Task: estimate the DFT-PBEsol result for the (110) surface of FeCo2Pt3 (P4/mmm) (3.8 Å film).
Answer: work function 5.22 eV

Q: What does DFT-r2SCAN give for a (010) film of ordered Ta0.25Nb0.75Ru (ca. 12 Å thick, in the ordered crystal's own setting, outermost Nb sites occupied by V)?
A: The work function is 4.74 eV.

Task: estimate the SCAN result for a platinum-on-palladium substitution (Pt_{Pd}) (11-fold site) in CdPd5Se (P4/mmm) (with 20% platinum).
Answer: density of states within about 0.4 eV of the Fermi level 0.330 states/eV per atom

Q: What does PBE+D3(BJ) give for neutral antisite tellurium on the sulfur sublattice (Te_{S}) (site 1 of 2) in SnSTe (P3m1) (supercell of 24 atoms)?
A: The density of states within about 0.4 eV of the Fermi level is 0.378 states/eV per atom.